## MnRh₄Al₃ in I4/mmm, #139
r²SCAN results
volume: 13.4 A^3/atom